According to r2SCAN, substitutional yttrium on the zirconium site paired with substitutional germanium on the zirconium site in monoclinic zirconia (P21/c, no. 14) (defect charge of -1) (remark: such values missed their lab check) has a defect-induced change in the 1s binding energy of one oxygen atom 0.8 Å from the center of the defect (initial-state model, relative to the perfect crystal) of -0.26 eV, a defect-induced change in the 1s binding energy of one oxygen atom 2.2 Å from the center of the defect (initial-state model, relative to the perfect crystal) of 0.06 eV, a defect-induced change in the 1s binding energy of one oxygen atom 2.4 Å from the center of the defect (initial-state model, relative to the perfect crystal) of 0.07 eV, a defect-induced change in the 1s binding energy of one oxygen atom 2.5 Å from the center of the defect (initial-state model, relative to the perfect crystal) of -0.34 eV, an initial-state O 1s core-level binding-energy shift relative to the perfect crystal (single atom 3.0 Å from the defect center, lower value of the 2 inequivalent sites at that distance) of -0.52 eV and an initial-state chemical shift of the oxygen 1s binding energy, referenced to the perfect lattice, for the atom with the higher value of 2 distinct kinds lying 3.0 Å from the centre of the defect of -0.25 eV.